amorphous Si3N4 with surface densities of 4.3 NH2 and 4.3 NH per nm², reaction Ru(tmm)(CO)3 → Ru(tmm)(CO)2* + CO (Ru(tmm)(CO)3 = tricarbonyl(trimethylenemethane)ruthenium) at a full inhibitor layer of methanesulfonic acid (bound by MeSO3H + NH2* → CH3SO3* + NH3; 3.4 per nm²), cell footprint 1.16 nm², gas pressure set to 10 Pa / transition-state theory on optB88-vdW//r²SCAN+rVV10 (remark: not checked against measurements; from a constrained structure, not a true saddle; its edge-sharing tetrahedra may be unusually reactive; one patch of a glass that a learned potential made; the final products' energy is unknown; the slab has a lower form; with estimated vibrations) / log10 of the net rate per site in s⁻¹, ignoring competing reactions (150 °C) -38.7 / log10 of the net rate per site in s⁻¹, ignoring competing reactions (250 °C) -31.4 / log10 of the net rate per site in s⁻¹, ignoring competing reactions (350 °C) -26.3
amorphous indium gallium zinc oxide with an atomic ratio of In:Ga:Zn = 3:1:1, O atom (neighbours In at 2.03 Å (which has 4 O), In at 2.11 Å (6 O), In at 2.11 Å (6 O)), defect-free, melt-quenched sample 3, broadened by 1 eV, energy scale aligned to the experimental peak of ZnO / r²SCAN with a full core hole (remark: such values missed their lab check; a learned potential made the glass) / onset of the O K-edge absorption (where the cross-section reaches 0.25 Mb) 531.24 eV / centroid of the O K-edge absorption (over 528 to 548 eV) 538.16 eV / peak energy of the O K-edge absorption (1st of 3 peaks) 533.0 eV / peak energy of the O K-edge absorption (2nd of 3 peaks) 535.4 eV / peak energy of the O K-edge absorption (3rd of 3 peaks) 537.6 eV
polar orthorhombic (Pca21) ZrO2 with La on 6.25% of the cation sites and Nb on 6.25% of the cation sites, (001) film, -2% biaxial strain, Zr28La2Nb2O64 SQS cell, single domain, axis 1 = long axis, axis 3 ∥ P (fluorite reference) / r²SCAN+rVV10 / clamped-ion piezoelectric constant e33 0.69 C/m² / internal-strain part of the piezoelectric constant e33 -2.02 C/m² / clamped-ion elastic constant C33 432 GPa
aqueous cleavage of the Si-O bond of Si(OH)2-O in the ring Si(OH)2O(SiH2O)4 (a cluster model of SiO2) by water (helped by H3PO4), 1 M etchant plus 3 more explicit water molecules, associative channel, second alternative to the lowest channel identified / ωB97M-V/C-PCM//B3LYP-D4 (remark: this method missed its lab check) / Gibbs energy barrier at 25 °C (largest rise from the reactants or any minimum reached first) 100.3 kJ/mol
yttrium-doped wurtzite AlN (16.7% of cation sites), (0001) film, εxx = εyy = +2%, single SQS cell (Al40Y8N48) / r2SCAN (remark: the same calculation in r2SCAN+rVV10 missed its lab check) / electromechanical coupling kt² 13.9 %
orthorhombic N2OSi2 in Cmc2_1, orthorhombic, hydrogen interstitial adjacent to a nitrogen monovacancy, charge +1, spin 1/2, about C1 symmetry, nucleus: O with 2 Si at 1.60 to 1.66 Å, 1.6 Å from the atom with the most spin / r²SCAN on HSE06 geometries (remark: this charge is never the stable one) / quadrupole coupling eQVzz/h of ¹⁷O -5.29 MHz / net spin on the atom (in its Voronoi cell) 0.035 electrons
gaseous tungsten hexachloride (WCl6), W atom (bonded to 6 Cl), isolated gas-phase molecule / PBEsol ΔSCF on r²SCAN+rVV10 geometries (remark: its lab check passed, but lacked some of these elements; its calibration, in a metal, may not carry over; functionals disagree widely; less sure for a transition metal in a compound) / core-level W 4f7/2 binding energy (from the vacuum level, calibrated to one measured line) 42.62 eV
wurtzite AlN alloyed with Mg and Zr at 8.33% and 8.33% of the cation sites, respectively, zero stress, one Al40Mg4Zr4N48 special quasirandom structure (SQS), single-domain / LDA (remark: not checked against measurements) / elastic constant C11 345 GPa / elastic constant C12 146 GPa / elastic constant C13 122 GPa / elastic constant C33 288 GPa / elastic constant C44 102 GPa
single Cd impurity atom in fluorosilicate glass (FSG) (SiOF) with 7% F, in charge state 0, mean value across supercells / r2SCAN (remark: the glass is a bond-switching model) / Bader charge of Cd (at the transition state of migration) 0.17 e / net spin moment (at the transition state of migration) 0 μB / distance from Cd to its nearest atom (at the transition state of migration) 2.74 Å / strain energy of the glass (at the transition state of migration) 0.56 eV
step Ru(CH2CHCHCH2)* + O* ⟶ CH2CHCHCH2O* + Ru* on the Ru(10-11) slab / optB88-vdW//rev-vdW-DF2 (remark: this method puts whole depositions too far uphill) / reaction energy (each species adsorbed separately) 0.72 eV
gas-phase dissociation c-C5HF7⁻ → C5F7⁻ (SMILES FC1=[C]C(F)(F)C(F)(F)C1(F)F) + H, parent molecule: 1,3,3,4,4,5,5-heptafluorocyclopentene / ωB97M-V//ωB97X-D3(BJ) (remark: not checked against measurements) / dissociation energy at 0 K 2.20 eV
monoclinic (P21/c) HfO2 with Y on 12.5% of the cation sites and F on 6.25% of the anion sites, stress-free, one quasi-random Hf28Y4O60F4 cell / r2SCAN / mean static permittivity (at fixed strain) 16.9 / lowest principal static permittivity (at fixed strain) 14.5 / middle principal static permittivity (at fixed strain) 17.6 / highest principal static permittivity (at fixed strain) 18.5